Computed values

## InPtCa [Pnma]
r2SCAN meta-GGA results
elastic tensor component C44: 45.2 GPa
elastic tensor component C55: 26.1 GPa
elastic tensor component C66: 30.3 GPa

## Sn4Ca [Cmcm]
r2SCAN meta-GGA results
elastic tensor component C44: 9.3 GPa
elastic tensor component C55: 19.0 GPa
elastic tensor component C66: 19.1 GPa

## PtRhV [Cmcm]
r2SCAN meta-GGA results
elastic tensor component C44: 78.7 GPa
elastic tensor component C55: 129 GPa
elastic tensor component C66: 108 GPa

## TiNiO3 [P1]
r2SCAN+U results
elastic tensor component C11: 340 GPa
elastic tensor component C12: 135 GPa
elastic tensor component C13: 156 GPa
elastic tensor component C22: 291 GPa
elastic tensor component C23: 128 GPa
elastic tensor component C33: 348 GPa

## Ga2PtMg [Cmcm]
r2SCAN meta-GGA results
elastic tensor component C44: 37.5 GPa
elastic tensor component C55: 58.6 GPa
elastic tensor component C66: 36.8 GPa

## SnMgY2 [P4/mmm]
r2SCAN meta-GGA results
elastic tensor component C11: 96.1 GPa
elastic tensor component C12: 20.3 GPa
elastic tensor component C13: 47.7 GPa
elastic tensor component C33: 79.3 GPa
elastic tensor component C44: 50.7 GPa
elastic tensor component C66: 18.8 GPa

## Cr2Y2O7 [I4_1/a]
r2SCAN+U results
elastic tensor component C16: 6.6 GPa

## Ni2Cu2Zn [C2/m]
r2SCAN meta-GGA results
elastic tensor component C44: 97.4 GPa
elastic tensor component C55: 56.6 GPa
elastic tensor component C66: 97.7 GPa
elastic tensor component C15: 36.2 GPa
elastic tensor component C25: 2.7 GPa
elastic tensor component C35: -39.1 GPa

## RhSrBaP [Amm2]
r2SCAN+rVV10 results
elastic tensor component C11: 112 GPa
elastic tensor component C12: 26.6 GPa
elastic tensor component C13: 32.2 GPa
elastic tensor component C22: 80.7 GPa
elastic tensor component C23: 40.4 GPa
elastic tensor component C33: 77.5 GPa

## SnAgCu2 [Fm-3m]
r2SCAN meta-GGA results
elastic tensor component C11: 118 GPa
elastic tensor component C12: 107 GPa
elastic tensor component C44: 59.3 GPa

## Ga3LaCa [Cmcm]
r2SCAN meta-GGA results
elastic tensor component C44: 47.4 GPa
elastic tensor component C55: 48.1 GPa
elastic tensor component C66: 37.9 GPa

## CrCoRu [P21/m]
r2SCAN meta-GGA results
elastic tensor component C46: 1.4 GPa

## Cu2PO4 [P-1]
r2SCAN meta-GGA results
elastic tensor component C44: 24.9 GPa
elastic tensor component C55: 27.1 GPa
elastic tensor component C66: 46.5 GPa
elastic tensor component C14: 2.6 GPa
elastic tensor component C15: 6.7 GPa
elastic tensor component C16: -38.6 GPa

## RbAlSiO4 [Pna21]
r2SCAN meta-GGA results
elastic tensor component C11: 57.4 GPa
elastic tensor component C12: 29.3 GPa
elastic tensor component C13: 40.1 GPa
elastic tensor component C22: 96.1 GPa
elastic tensor component C23: 21.4 GPa
elastic tensor component C33: 118 GPa

## Hf4ZrN4 [I4/m]
r2SCAN meta-GGA results
elastic tensor component C16: 10.9 GPa

## RhMnNi2O6 [R3]
r2SCAN+U results
elastic tensor component C11: 339 GPa
elastic tensor component C12: 147 GPa
elastic tensor component C13: 152 GPa
elastic tensor component C33: 303 GPa
elastic tensor component C44: 125 GPa
elastic tensor component C14: -10.8 GPa